According to scalar-relativistic r2SCAN, an isolated pair of neutral S and Cs atoms (lowest electronic state found) has a highest occupied orbital energy (2 Å apart) of -3.53 eV, a highest occupied orbital energy (2.2 Å apart) of -4.38 eV and a highest occupied orbital energy (2.4 Å apart) of -4.63 eV.